Computed values

Within r2SCAN+rVV10, a free-standing (111) film of 8 cation layers cut from polar orthorhombic (Pca21) Hf0.5Zr0.5O2 (polar axis c, Hf and Zr in alternate planes, with 4 H2O taken up on each face and 1 × (H⁺ taken off on the positive face and H⁺ added on the negative face) per 45 Å² cell) (remark: not checked against measurements) is found to have a cation layer 7–8 spacing (numbering from the +P face) of 2.940 Å.

Within r2SCAN+rVV10, a free-standing (001) film of 12 cation layers cut from polar orthorhombic (Pca21) ZrO2 (polar axis c, with 1 × (F⁻ added on the positive face and O replaced by F on the negative face) per 27 Å² cell) (remark: not checked against measurements) is found to have a cation layer 7–8 spacing (numbering from the +P face) of 2.540 Å, a cation layer 8–9 spacing (numbering from the +P face) of 2.542 Å, a cation layer 9–10 spacing (numbering from the +P face) of 2.538 Å, a cation layer 10–11 spacing (numbering from the +P face) of 2.557 Å and a cation layer 11–12 spacing (numbering from the +P face) of 2.518 Å.